| Formula | Symmetry | Case | Theory | Remark | Result | observed |
|---|---|---|---|---|---|---|
| MnTe2 | P63/mmc, no. 194 | - | SCAN | not the ground state | DOS within ~0.2 eV of E_F 0.382 states/eV per atom; spin polarization ratio near the Fermi energy 46.18 %; maximum local spin moment 3.669 Bohr magnetons | MnTe2 (pyrite, Pa-3): ordered moment 5 μB (for Mn) |
| Na8SeS3 | Pm-3m | - | TPSS | - | conduction-band effective mass 0.29 m0 | - |
| CdS | P3121, no. 152 | - | B1WC | - | theoretical band gap E_g 1.55 eV | CdS (hexagonal (greenockite)): band gap 2.42 eV (direct) |
| CsRbSiH6 | F-43m, no. 216 | - | DFT (PBEsol) | - | orientationally averaged electronic relative permittivity ε_r,∞ 3.229; static refractive index n(0) averaged over directions 1.797; signed birefringence (n_ε − n_ω) 0.000 | - |
| Cu3Ag | I4/mmm, no. 139 | - | EAM (force field) | - | average volume per atom 13.5 Å³ per atom | - |
| Ti2BN | Cmcm, no. 63 | +0.75% [100]/[010] shear strain | DFT (PBEsol) | without LO-TO splitting | top zone-centre optical mode 843 cm^-1 | - |
| Sc3AlO | Cmmm, no. 65 | - | DFT (PBEsol) | - | formation energy per atom -1.49 eV atom⁻¹ | - |
| Ba2Al | I4/mmm, no. 139 | - | HSE06 hybrid DFT | - | theoretical band gap E_g 0.00 eV | - |
| FeGa2Te4 | P-42m, no. 111 | [001] axis strained uniaxially by -3.6% | PET-OMat-S (machine-learned potential) | not the ground state | lowest zone-center optical phonon frequency (negative if imaginary) 55.75 cm^-1 | - |
| SrZnO2 | R-3m | - | PBEsol+D3(BJ) | - | hole eff. mass (directional harmonic avg.) 1.300 m0 | - |
| La2SbS | C2/m, no. 12 | - | HSE03 | - | average volume per atom 30.4 Å³ per atom | - |
| MgZnTe2 | I-42d | - | HSE06 hybrid DFT | - | theoretical band gap E_g 2.68 eV | - |
| In3Ga2P4Sb | R3m | -0.8% biaxial strain in the (0001) plane | N12 | - | lowest zone-center optical phonon frequency (negative if imaginary) 26.69 cm^-1 | - |
| Mo2ZrCN2 | I4/mmm, no. 139 | - | PET-OMat-S (machine-learned potential) | - | maximum zone-centre phonon frequency ω_max of the modelled cell 691.5 cm^-1 | - |
| Cs4RbCuO2Te | P4/mmm, no. 123 | - | HSE06 hybrid DFT | doubtful | hole eff. mass (directional harmonic avg.) 1.918 m0 | - |
| Hg3Zn2Se5 | Imm2, no. 44 | - | PET-MAD-S 1.6 (machine-learned potential) | - | lowest zone-center optical phonon frequency (negative if imaginary) 21.21 cm^-1; lattice thermal conductivity (κ_xx + κ_yy + κ_zz)/3 at 300 K 0.660 W m⁻¹ K⁻¹; orientation-averaged phonon thermal conductivity at 300 K for isotopically pure material 0.663 W m⁻¹ K⁻¹ | - |
| Ba2FeInO6 | Fm-3m, no. 225 | - | HSEsol | not the ground state | bulk modulus 162 GPa | - |
| CsAlSi | P63/mmc | - | PET-OMAD-S (machine-learned potential) | without LO-TO splitting | top zone-centre optical mode 417 cm^-1 | - |
| CaMgAgAuCd | C2221, no. 20 | - | r²SCAN+SOC | - | formation energy per atom -0.41 eV atom⁻¹ | - |
| Rb2SrPb2Se4 | C2/m, no. 12 | - | PET-MAD-S 1.6 (machine-learned potential) | - | elastic Debye temperature θ_D 132.3 K | - |
| Li2AuCu3 | P4/mmm, no. 123 | in the Pd2AuCu3 lattice | MACE-MPA-0 (machine-learned potential) | - | lowest zone-center optical phonon frequency (negative if imaginary) 69.94 cm^-1 | - |
| TaWMoC3 | R3, no. 146 | - | r2SCAN meta-GGA | - | resistivity ρ at 300 K 22.5 μΩ cm | - |
| YSi2TaO8 | I-4, no. 82 | - | DFT (PBEsol) | - | hole eff. mass (directional harmonic avg.) 1.504 m0; G_VRH 104.0 GPa; Hill-averaged Young's modulus 271.6 GPa; stiffness matrix element C11 421.9 GPa; stiffness matrix element C12 188.6 GPa | - |
| BaGa2S2Te2 | Cccm, no. 66 | - | r²SCAN+D3(BJ)-ATM | doubtful: it includes the strain energy of another functional's geometry | formation energy per atom -1.16 eV atom⁻¹ | - |